Calculated properties

## MoVP2I2 in P-6m2, no. 187
HSEsol results
calculated band gap: 0.00 eV

## InGaSb2 in P3m1, no. 156
r²SCAN results
volume: 31.9 Å³ per atom

## La3Al5MnO14 in P321, no. 150
PBE+U results
formation energy: -3.43 eV per atom

## Ag3Sn in Pm-3m, no. 221
r²SCAN results
density of states within about 0.2 eV of the Fermi level: 0.299 states/eV per atom
mean Fermi velocity: 11.88 10⁵ m/s